DFT results

| Formula | System | Theory | Remark | NN distance around La [Å] |
|---|---|---|---|---|
| interstitially incorporated La in amorphous Y2Si2O7 | charge state +1, averaged over the lowest-energy site in each cell | r2SCAN meta-GGA | this method missed its lab check; a learned potential made the glass | 2.30 |